DFT results

formula & symmetry & system & functional & remark & net spin magnetization integrated over the cell [μ_B] \\
\hline
WVO4 & P-421m & Nb substituting for W, 12.5% Nb & LDA & doubtful: the cells may be in different spin or electronic states, so their differences needn't come from the stated change & 17.66 \\